DFT results

[r2SCAN] EuGe3 (space group P63/mmc, #194): density = 7.06 g/cm³, energy above competing phases = 98 meV/atom, cohesive energy = 3.81 eV/atom, states at Fermi level = 0.44 per eV per atom
[r2SCAN] LiPbCl3 (space group R3c): density = 4.32 g/cm³, energy above competing phases = 24 meV/atom, cohesive energy = 3.30 eV/atom
[r2SCAN] ZrNiZn4 (space group Pmma): density = 7.68 g/cm³, energy above competing phases = 25 meV/atom, cohesive energy = 2.99 eV/atom, states at Fermi level = 0.47 per eV per atom
[r2SCAN] MnZr2Se4 (space group C2/m): density = 5.88 g/cm³, energy above competing phases = 12 meV/atom, cohesive energy = 4.93 eV/atom, states at Fermi level = 0.30 per eV per atom
[r2SCAN] ScMnPt6 (space group P4/mmm, #123): density = 17.17 g/cm³, energy above competing phases = 7 meV/atom, cohesive energy = 5.98 eV/atom, states at Fermi level = 0.80 per eV per atom
[r2SCAN] defect chalcopyrite CdGa2Te4: density = 5.51 g/cm³, cohesive energy = 2.73 eV/atom; vs measured: density 5.77 g/cm³ (defect chalcopyrite)
[r2SCAN] Hf2Zn (space group I4/mmm): density = 12.02 g/cm³, energy above competing phases = -14 meV/atom, cohesive energy = 4.98 eV/atom, states at Fermi level = 0.67 per eV per atom
[r2SCAN] MnCo7 (space group Fm-3m, #225): density = 8.70 g/cm³, energy above competing phases = 58 meV/atom, cohesive energy = 4.54 eV/atom, states at Fermi level = 0.69 per eV per atom
[r2SCAN] V2Ru3In (space group P4/mmm, #123): density = 9.95 g/cm³, energy above competing phases = -11 meV/atom, cohesive energy = 5.41 eV/atom, states at Fermi level = 0.76 per eV per atom
[r2SCAN] β-La: density = 6.24 g/cm³, energy above competing phases = 12 meV/atom, cohesive energy = 3.92 eV/atom, states at Fermi level = 1.97 per eV per atom; vs measured: density 6.15 g/cm³ (fcc, 293 K); La (P63/mmc): cohesive energy 102 kcal/mol (300 K, heat of atomization)
[r2SCAN+U] BaNi2F6 (space group P-31m, #162): density = 4.48 g/cm³, energy above competing phases = 28 meV/atom
[r2SCAN] cubic perovskite NaMgH3: density = 1.49 g/cm³, energy above competing phases = 18 meV/atom, cohesive energy = 2.24 eV/atom
[r2SCAN] AlZrN2 (space group R-3m, #166): density = 5.92 g/cm³, energy above competing phases = 337 meV/atom, cohesive energy = 6.17 eV/atom, states at Fermi level = 0.24 per eV per atom
[r2SCAN+rVV10] Ba5Bi2Te2S6 (space group P-3m1, #164): density = 5.31 g/cm³, energy above competing phases = 23 meV/atom, cohesive energy = 4.37 eV/atom
[r2SCAN] hexagonal CdTe: density = 5.65 g/cm³, energy above competing phases = -331 meV/atom, cohesive energy = 2.24 eV/atom; vs measured: density 5.9 g/cm³ (wurtzite, 300 K); CdTe (zincblende, F-43m): cohesive energy 2.08 eV per atom
[r2SCAN] ZnAlON (space group Pca21): density = 4.61 g/cm³, energy above competing phases = 9 meV/atom, cohesive energy = 4.86 eV/atom